We ran r²SCAN+rVV10 on the reaction O-Si(OEt)3* + H2O + H2O → O-Si(OH)(OEt)2* + EtOH + H2O (co-reactant's ligand exchange; following O-H* + Si(OEt)4 → O-Si(OEt)3* + EtOH; the grafted Si is bonded to one O of the surface) on hydroxylated α-cristobalite SiO<sub>2</sub>(101) with 4.9 single silanols per nm² (periodic surface cell, 1.63 nm²) and found that its ZPE correction to the activation barrier, relative to the adsorbed state is -0.09 eV, its ZPE correction to the transition state energy, referenced to the separated reactants is 0.11 eV, its zero-point correction to the co-adsorption energy of both molecules before reaction is 0.21 eV and its ZPE(separated products) − ZPE(separated reactants) is 0.03 eV.
We ran r2SCAN on the oxygen vacancy near the interface between Al<sub>2</sub>O<sub>3</sub> and As-terminated In<sub>0.5</sub>Ga<sub>0.5</sub>As(001) (in amorphous Al<sub>2</sub>O<sub>3</sub>, 1.8 Å from interface 1, where the upper (001) face of In<sub>0.5</sub>Ga<sub>0.5</sub>As, terminated by As, meets Al<sub>2</sub>O<sub>3</sub>) (remark: one site in one model; one charge is only metastable; the glass itself may hold the carrier; the same calculation in HSE06 missed its lab check) and found that its E(0/-1) − E<sub>V</sub>, with E<sub>V</sub> of In<sub>0.5</sub>Ga<sub>0.5</sub>As is 0.98 eV, its E(0/-2) − E<sub>V</sub>, with E<sub>V</sub> of In<sub>0.5</sub>Ga<sub>0.5</sub>As is 0.88 eV and its E(-1/-2) − E<sub>V</sub>, with E<sub>V</sub> of In<sub>0.5</sub>Ga<sub>0.5</sub>As is 0.78 eV.
When perovskite SrTiO3 with 4 Ba for Sr in 8 formula units (one quasi-random cell, (111) film at 0% biaxial strain, space group Cc, pseudocubic axes a ≤ b ≤ c) is calculated with PBEsol on r²SCAN+rVV10 geometries (remark: not checked against measurements; for one orientation of the dopants), the average Born effective charge of Sr along the a axis is 2.58 e, the mean Born charge of strontium in the b direction is 2.59 e, the mean Sr Born charge Z* parallel to the c axis is 2.59 e, the average Born effective charge of Ba along the a axis is 2.77 e, the mean Born charge of barium in the b direction is 2.77 e and the mean Ba Born charge Z* parallel to the c axis is 2.77 e.
We ran DD-r²SCAN on C on Si's site next to Cl on C's site in 4H-SiC (space group P63mc) (on the hexagonal site of C and the quasi-cubic site of Si, net spin 1 μB at charge +2 and 0 μB at charge +1, in a metastable form at charge +2) (remark: such values missed their lab check) and found that its spectral width of the emission at T = 0 K (e⁻ capture, initial q = +2) is 0.35 eV and its PL FWHM (0 K, hole capture, initial charge +1) is 0.60 eV.
We ran PBE0-D3(BJ)/SMD//B3LYP-D4 on the aqueous reaction of HF with Si(OH)<sub>3</sub>–NH<sub>2</sub> (a molecular model of silicon nitride) to cleave the Si–N linkage (with 4 extra explicit water molecules and 1 M etchant, via an associative route) (remark: this method missed its lab check; ωB97M-V's Si-N barriers are far below those from measured etch rates) and found that its largest free energy barrier at 25 °C measured from the reactants or any preceding minimum is 19.5 kJ/mol and its log10 k (Eyring, per bond, k in s⁻¹, 25 °C, 1 M etchant) is 9.4.
When the reaction La* + 3 F* + 2 NH3(g) → La vacancy + LaF(NH2)2(g) + 2 HF(g) at a top La atom (originally bonded to 9 F) on LaF3(0001) (1.33 nm² cell) is calculated with r²SCAN+rVV10 (remark: this method missed its lab check on which materials etch), the energy change of the overall reaction per etched atom is 9.47 eV.
We ran rev-vdW-DF2 on a single Si adatom on monolayer WS2 (remark: not checked against measurements) and found that its adatom binding energy relative to the free atom (negative = bound) is -1.329 eV.
When Li-Si co-doped wurtzite GaN with 8.33% Li and 16.7% Si on the cation sites (stress-free, one Ga<sub>36</sub>Si<sub>8</sub>Li<sub>4</sub>N<sub>48</sub> SQS, most favourable unconstrained ferroelectric reversal path identified in a cell of 48 f.u.) is calculated with LDA (remark: not checked against measurements), the polarisation switching barrier is 125.5 meV per formula unit.